Task: estimate the r2SCAN result for Ca2Cu(PO4)2 (C2/m).
Answer: mh* (4° from a) 4.0 m0, mh* along b 8.1 m0 and hole effective mass mh* at 4° from the (001) normal 37 m0

Task: estimate the r2SCAN result for Na2CePrS4 (P2/m).
Answer: mh* along b 19 m0

Task: estimate the r2SCAN+rVV10 result for ZnTc2O8 (P-3m1).
Answer: hole eff. mass (ab plane) 3.1 m0 and c-axis hole effective mass 3.5 m0

Q: What does r2SCAN+rVV10 give for Cs3PdCl7 (P4/mbm)?
A: The hole eff. mass (ab plane) is 5.6 m0 and the c-axis hole effective mass is 2.6 m0.